Formula  Case  Functional  Remark  Excess energy per surface area (mean of both faces, relative to the crystal and free HCl and H2O at 0 K) [J/m²]  Energy relative to the bulk hexagonal (P-3m1) phase and free HCl and H2O at 0 K [meV per cation]  Energy change from the bare film (per O replaced by 2 Cl, taking up HCl and giving off H2O, negative if favorable) [eV]  Magnitude of the difference between its faces' vacuum levels [eV]
a free-standing (0001) film of 4 cation layers cut from hexagonal (P-3m1) La2O3  indexed on a 3.9 × 3.9 × 6.1 Å cell, 2×2 cell, with 1 × (O replaced by 2 Cl) on each face per 53 Å² cell  r²SCAN on r²SCAN+rVV10 geometries  not checked against measurements; the film left that phase as it relaxed, and what it became depends on the search  0.022  9.3  -2.565  0.00